DFT results

1. Ti9Zn3C2N (P-3m1): HISS (remark: doubtful: it includes the strain energy of another functional's geometry) energy of mixing from Ti3ZnN and Ti3ZnC in the Pm-3m structure -2.201 meV/atom
2. Ti9Zn3CN2 (P-3m1): DFT-HSE06 (remark: doubtful: it includes the strain energy of another functional's geometry) energy of mixing from Ti3ZnN and Ti3ZnC in the Pm-3m structure -1.208 meV/atom